Calculated properties

Task: estimate the PBE result for SiWO₅ (Pm).
Answer: mean bond length between the Si site and its 5 nearest neighbours 1.752 Å

Task: estimate the PBE result for HfSiO₄ (Pc).
Answer: mean bond length between the Si site and its 5 nearest neighbours 1.772 Å